With r²SCAN molecular dynamics, we obtain for one impact of a neutral 50 eV Ar atom on structurally reorganized variant of NH$_2$- and NH-bearing amorphous Si$_3$N$_4$ (incident along the surface normal, on a trajectory passing 1.32 Å from the N atom 3.1 Å below the top and 1.86 Å from the N atom 2.8 Å below the top, substrate at 0 K) (remark: not checked against measurements; the slab is thin for this impact; one trajectory, not a mean; a learned potential made the glass) a KE of reflected Ar of 1.72 eV, a percentage of initial kinetic energy retained by the reflected argon of 3.4 %, an exit angle of the scattered Ar from the surface normal of 25 deg and a scattering angle θ of reflected argon (from the direction of incidence) of 155 deg.
With r²SCAN molecular dynamics, we obtain for the recoil ejection of SiBr from the surface of clean Si(100)-p(2×2) buckled-dimer surface after addition of 3.4 HBr per nm² (SiBr group with 3 Si–Si bonds to the solid and its Si at 2.07 Å below the outermost atom, launched as a whole with 19.03 eV along the outward normal, 1.18 nm² surface cell, T = 0 K, single trajectory) a SiBr center-of-mass kinetic energy along the surface normal at 9.03 fs of 18.06 eV, a SiBr center-of-mass kinetic energy along the surface normal at 18.41 fs of 15.94 eV, a SiBr center-of-mass kinetic energy along the surface normal at 28.05 fs of 13.72 eV, a SiBr center-of-mass kinetic energy along the surface normal at 38.02 fs of 12.37 eV, a SiBr center-of-mass kinetic energy along the surface normal at 50.14 fs of 11.22 eV and a SiBr center-of-mass kinetic energy along the surface normal at 61 fs of 10.41 eV.